Calculated properties

Q: What does r2SCAN molecular dynamics give for the recoil ejection of As from the surface of adsorbate-free InAs(110) (single recoil event of 6.863 eV, outermost As knocked outward at 0° to the surface normal, 3 As-In bonds to the substrate, 1.57 nm² supercell at 0 K)?
A: The upward displacement of the As atom at 13.93 fs is 0.57 Å, the upward displacement of the As atom at 25.8 fs is 1.02 Å, the upward displacement of the As atom at 42.39 fs is 1.55 Å, the upward displacement of the As atom at 62.58 fs is 2.07 Å, the upward displacement of the As atom at 86.14 fs is 2.57 Å and the upward displacement of the As atom at 112.88 fs is 3.05 Å.